## MnSi/Si(110) Schottky junction, with interfacial Pt
r2SCAN meta-GGA results
areal energy density of the interface: 0.85 J/m2

## Mg2Ta2FeCoIr2 in P-4m2
r2SCAN + spin-orbit coupling results
anisotropy constant K: -5.08 MJ/m³
magneto-crystalline anisotropy energy E_MCA: -1.9 meV per magnetic atom

## Cs6Br3Cl2 in C2/m
r2SCAN+rVV10 results
minimum Cs–Cl interatomic distance: 3.49 Å
minimum Cs–Br interatomic distance: 3.57 Å

## SrCa3Pt in Cmmm
r2SCAN meta-GGA results
V_zz(Pt): 10.1 ×10²¹ V/m²
EFG asymmetry (Pt): 0.16

## Ir9 Ni1 V2 in No. 123
r2SCAN + spin-orbit coupling results
Ni orbital moment for magnetization along the c axis: 0.020 μB
Ni orbital magnetic moment (spin quantization axis along a): 0.030 μB

## NiCuCaTi glass (atomic ratio Ni:Cu:Ca:Ti = 61:16:13:10)
r2SCAN meta-GGA results
remark: a learned potential made the glass; the density missed its lab check
Young's modulus of elasticity: 80.055 GPa
mean coordination by solid-angle shells: 11.730
mean bond length by solid-angle shells: 2.649 Å

## wurtzite ZnO in P63mc, Re on Zn's site, in the growth that favours it most
r2SCAN with HSE06 band edges results
defect formation energy E^f for a mid-gap Fermi level: 0.70 eV

## Fe2 Ga1 in No. 62
r2SCAN + spin-orbit coupling results
anisotropy constant K: 0.69 MJ/m³
magneto-crystalline anisotropy energy E_MCA: 0.080 meV per magnetic atom

## Ca1 Ir1 Ni1 Si2 in No. 119
r2SCAN meta-GGA results
EFG asymmetry (Si): 0.19

## Ag2In8Sn in P-1
r2SCAN meta-GGA results
E_hull: 57 meV/atom

## P4/nmm BiOBr(001)/I4mm BaSrTi2O6(110) [perovskite (100)] stack
r2SCAN+rVV10 with HSE06 band edges results
remark: this method missed its lab check
CBM of BiOBr relative to BaSrTi2O6: -1.92 eV

## Ba1 Rh3 in No. 166
r2SCAN meta-GGA results
E_hull: 73 meV/atom

## Au1 La4 Na1 O8 in No. 65
r2SCAN meta-GGA results
V_zz(Au): 27.9 ×10²¹ V/m²
EFG asymmetry (Au): 0.01

## Au1 Ni1 Pd2 in No. 166, 197Au Mössbauer parameters
r2SCAN meta-GGA results
Au quadrupole splitting: 0.74 mm/s
V_zz(Au): 6.94 ×10²¹ V/m²
EFG asymmetry (Au): 0.00

## InAsO4·H2O in No. 2, T = 300 K
r2SCAN meta-GGA results
cutoff frequency for 90% of the phonon heat transport: 126 1/cm

## TiO2 glass, hydrogen at an interstitial site, averaged over sites, E_F = E_VBM, relative to H2 molecules
HSE06 hybrid DFT results
remark: this method failed its lab check; a learned potential made the glass; the carrier often lies away from the defect
defect formation energy (q = -1): 3.59 eV